{"formula": "Ga5AlAs2Sb4", "sg": "Cm", "case": "neutral Ga vacancy (site 5 of 5), 36-atom cell, from the pure elements", "xc": "LDA", "remark": "doubtful: it includes the strain energy of another functional's geometry", "defect formation energy [eV]": 1.99}
{"formula": "La3Pd", "sg": "No. 62", "xc": "HSE06", "remark": "doubtful: it includes the strain energy of another functional's geometry", "energy of formation [eV/atom]": -0.50}
{"formula": "TiNb2Ru3", "sg": "P4/mmm", "xc": "r²SCAN+SOC", "density of states within about 0.2 eV of the Fermi level [states/eV per atom]": 0.950}
{"formula": "AuCo2CuSn4(10-10) surface", "sg": "No. 164", "case": "10.5 Å film", "xc": "TM", "theoretical band gap [eV]": 0.00}
{"formula": "CGaTi2(11-20) surface", "sg": "No. 166", "case": "7.6 Å film", "xc": "r2SCAN", "surface energy [J/m2]": 2.55}
{"formula": "NbPd9Al2", "sg": "P4/mmm", "xc": "HSE06", "density of states within about 0.4 eV of the Fermi level [states/eV per atom]": 0.278}
{"formula": "AlSb", "case": "tungsten incorporated on the aluminum sublattice, 1 in 27", "xc": "r2SCAN", "remark": "doubtful: the run may have ended in a false, metastable or unconverged electronic or spin state", "theoretical widest gap near the Fermi level [eV]": 0.437, "theoretical gap between filled and empty levels [eV]": 0.000, "experimental value": "undoped AlSb (zincblende, F-43m): band gap 1.6 eV (0 K)"}
{"formula": "Al3As5In2(010) surface", "sg": "No. 8", "case": "8.3 Å film", "xc": "r²SCAN+rVV10", "electron affinity [eV]": 4.01}
{"formula": "TaZn7", "sg": "No. 225", "case": "indium incorporated on the zinc sublattice (next to 12 Zn), 1 in 28", "xc": "r²SCAN+SOC", "substitution energy [eV]": 0.31}
{"formula": "NaMg2AlSe2S2", "sg": "Fmm2", "xc": "WC", "bulk modulus [GPa]": 36}
{"formula": "ScZr4", "sg": "C2/m", "xc": "MS-B86bl", "density of states within about 0.4 eV of the Fermi level [states/eV per atom]": 1.431}
{"formula": "Cs2PdTe2(100) surface", "sg": "No. 71", "case": "6.1 Å film", "xc": "HISS", "remark": "doubtful", "work function [eV]": 2.81}
{"formula": "F6Fr3Lu", "sg": "No. 87", "case": "neutral missing francium atom (8-fold site), 30-atom cell, from the pure elements", "xc": "HSE06", "remark": "doubtful: it includes the strain energy of another functional's geometry", "defect formation energy [eV]": 7.06}
{"formula": "Ag2CaLi2P2(10-11) surface", "sg": "No. 166", "case": "3.6 Å film", "xc": "HSE12", "remark": "doubtful: this k-mesh is coarse for a metal", "ionization energy [eV]": 3.29}
{"formula": "MgTiZr2(110) surface", "sg": "No. 123", "case": "8.5 Å film", "xc": "r2SCAN", "density of states within about 0.2 eV of the Fermi level [states/eV per atom]": 1.194}
{"formula": "FePdPtV", "sg": "No. 119", "xc": "PBEsol", "remark": "doubtful", "net moment [μB/atom]": 0.36}
{"formula": "CuIn3(110) surface", "sg": "No. 11", "case": "10.6 Å film", "xc": "HSE06", "theoretical band gap [eV]": 0.00}
{"formula": "SeTe2Y3(110) surface", "sg": "No. 139", "case": "5.9 Å film", "xc": "PBEsol", "surface energy [J/m2]": 0.37}
{"formula": "Ge2Sn2Sr(11-20) surface", "sg": "No. 164", "case": "9.6 Å film", "xc": "HSE06", "theoretical band gap [eV]": 0.00}
{"formula": "Ge2Pd6S", "sg": "No. 189", "xc": "PET-OMat-S (machine-learned potential)", "shear modulus (Hill average) [GPa]": 28.35, "Young's modulus (Hill average) [GPa]": 79.69, "elastic constant C11 [GPa]": 180.4, "elastic constant C12 [GPa]": 143.7, "elastic constant C13 [GPa]": 128.5, "elastic constant C33 [GPa]": 138.2}
{"formula": "CaNi2P4", "sg": "Fddd", "xc": "SevenNet-l3i5 (machine-learned potential)", "lowest optical phonon at the zone centre (negative if imaginary) [cm⁻¹]": 78.55}
{"formula": "F7FeNa2Ni", "sg": "No. 74", "xc": "PBEsol+DMFT", "remark": "not the ground state", "largest lasting moment of a d shell in the paramagnet [μB]": 4.829, "largest instantaneous moment of a d shell [μB]": 4.845}
{"formula": "O3Tb2(0001) surface", "sg": "No. 164", "case": "5.8 Å film", "xc": "rMS-RPBEl", "density of states within about 0.2 eV of the Fermi level [states/eV per atom]": 2.066, "spin polarisation near the Fermi level [%]": -100, "largest spin moment on one atom [μB]": 5.810}
{"formula": "CsVP2S7", "sg": "C2", "case": "neutral S-on-P antisite, 33-atom cell, from the pure elements", "xc": "r²SCAN+D3(BJ)", "remark": "doubtful: it includes the strain energy of another functional's geometry", "defect formation energy [eV]": 2.79}